Simulation summary

HSE predicts that gold on the indium site ($\mathrm{Au_{In}}$) in ordered In$_{0.5}$Al$_{0.5}$P (P$\bar{4}$m2, no. 115) has a d$_{NN}$(Au–P) at q = +1 of 2.43 angstrom, a distance of the Au atom from the lattice site, charge +1 of 0.02 angstrom, a d$_{NN}$(Au–P) at q = 0 of 2.46 angstrom, a distance of the Au atom from the lattice site, charge 0 of 0.01 angstrom, a d$_{NN}$(Au–P) at q = -1 of 2.44 angstrom and a distance of the Au atom from the lattice site, charge -1 of 0.02 angstrom.